First-principles data

compound  space group  system  theory  remark  result
W3TaS7Se  #156  -  rev-vdW-DF2  -  density of states within about 0.4 eV of the Fermi energy 0.179 states/eV per atom
TaNb2TiO8  #6  (010) plane strained biaxially by -0.8%  r2SCAN  -  density of states within about 0.4 eV of the Fermi energy 0.499 states/eV per atom; strain energy 2.061 meV per atom; average in-plane stress (tensile positive) -2.985 GPa
δ-molybdenum mononitride  #186  -  revPBE  -  density of states within about 0.4 eV of the Fermi energy 0.404 states/eV per atom
Pt2Co5SiGe3  #187  at 6 gigapascals  r2SCAN  -  density of states within about 0.4 eV of the Fermi energy 0.508 states/eV per atom; spin polarization near E_F -34.94 %; largest atomic spin magnetic moment 1.795 Bohr magnetons
Mo3ReS8  Pmm2  -0.5% uniaxial strain along [001]  GFN1-xTB (tight binding)  doubtful: it relaxed to a cell whose proportions differ from the given one's by over 8%  density of states within about 0.4 eV of the Fermi energy 0.227 states/eV per atom; strain energy 0.171 meV per atom; longitudinal stress in uniaxial tension (+) or compression (−) -0.520 GPa
CeNi5  P6/mmm  at 12 GPa, started as P6/mmm  PBEsol  -  density of states within about 0.4 eV of the Fermi energy 1.171 states/eV per atom; spin polarization near E_F -13.93 %
Ir2CoRuSi8  #10  same cell size and shape as RuCoNi2Si8  PBEsol  -  density of states within about 0.4 eV of the Fermi energy 0.387 states/eV per atom
Hf3NbO8  #21  -  PBE  doubtful  density of states within about 0.4 eV of the Fermi energy 0.330 states/eV per atom
Pb2Ag5O6  #162  +4.5% [0001]/[11-20] shear strain  r2SCAN  -  density of states within about 0.4 eV of the Fermi energy 0.097 states/eV per atom; strain energy 0.891 meV per atom; shear stress τ 0.409 GPa
CoNiO2  P2/m  -3% biaxial strain in the (010) plane  PBE  doubtful: the run may have ended in a false, metastable or unconverged electronic or spin state  density of states within about 0.4 eV of the Fermi energy 0.885 states/eV per atom; largest atomic spin magnetic moment 2.403 Bohr magnetons; strain energy 14.98 meV per atom
HfCo5NiGe6  Cmm2  -  r2SCAN  doubtful: the run may have ended in a false, metastable or unconverged electronic or spin state  density of states within about 0.4 eV of the Fermi energy 0.649 states/eV per atom; spin polarization near E_F -13.50 %; largest atomic spin magnetic moment 1.327 Bohr magnetons
MnCuSb  #119  (100) plane strained biaxially by +2%  WC  doubtful: the average over energy may be far from the value at the Fermi level itself, and can even change the other way  density of states within about 0.4 eV of the Fermi energy 0.380 states/eV per atom
Mo2TiReTe8  #25  -  PBE  -  density of states within about 0.4 eV of the Fermi energy 0.591 states/eV per atom; spin polarization near E_F 2.34 %; largest atomic spin magnetic moment 0.187 Bohr magnetons
Th2MnN3  C2/m  -  TPSS  -  density of states within about 0.4 eV of the Fermi energy 0.417 states/eV per atom; largest atomic spin magnetic moment 2.317 Bohr magnetons
ReMoS4  #12  -1% [001] uniaxial strain  PBE+D3(BJ)  -  density of states within about 0.4 eV of the Fermi energy 0.415 states/eV per atom; strain energy 0.939 meV per atom; longitudinal stress in uniaxial tension (+) or compression (−) -1.588 GPa
Nb5TiCN5  #156  at 8 gigapascals  PBEsol  -  density of states within about 0.4 eV of the Fermi energy 0.414 states/eV per atom
Al3Zr2C4  #194  -  r2SCAN  -  density of states within about 0.4 eV of the Fermi energy 0.105 states/eV per atom
Ni8GeSi3  Pm  -  r2SCAN  -  density of states within about 0.4 eV of the Fermi energy 0.412 states/eV per atom
NiHfSi4  #13  -  PW91  -  density of states within about 0.4 eV of the Fermi energy 0.314 states/eV per atom
beta-tin  -  -  RPBE  -  density of states within about 0.4 eV of the Fermi energy 0.494 states/eV per atom
NiCo2RuSi8  #8  -  LDA  -  density of states within about 0.4 eV of the Fermi energy 0.358 states/eV per atom
TaNb2P3  C2/m  -  r²SCAN+rVV10  -  density of states within about 0.4 eV of the Fermi energy 0.568 states/eV per atom
W2NbTaSe8  #25  (010) plane strained biaxially by -1.2%  PBE+D3(BJ)  -  density of states within about 0.4 eV of the Fermi energy 0.386 states/eV per atom; strain energy 4.369 meV per atom; average in-plane stress (tensile positive) -2.694 GPa
RuHfSr2O6  #124  (001) in-plane biaxial strain of +2.4%, no out-of-plane cell relaxation  PBE  doubtful  density of states within about 0.4 eV of the Fermi energy 0.285 states/eV per atom; spin polarization near E_F -50.52 %; largest atomic spin magnetic moment 1.399 Bohr magnetons; strain energy 15.72 meV per atom